Computed values

BAlP2 in P3m1, No. 156 was studied in PBE0@PBE, where its calculated minimum vertical band gap equals 2.775 eV.